When CdPbS2 (space group C2/m) is calculated with SCAN+rVV10 (remark: doubtful: the cell and its end members may not have kept one structure), the energy of mixing ΔE_mix (reference states: PbS and CdS, both in space group Fm-3m) is 21.92 meV atom⁻¹.